Simulation summary

monoclinic Ag4Sn intermetallic (C2/m, monoclinic) was studied in MACE-MPA-0 (machine-learned potential) (remark: doubtful; without LO-TO splitting), where its highest-frequency Γ mode without LO–TO splitting equals 116 cm⁻¹.

Within DFT-PBEsol, tetragonal Ba2CoPtN (barium cobalt platinum nitride) (P4/mmm, tetragonal) (P = 6 GPa) is found to have a volumetric change of -6.969 %.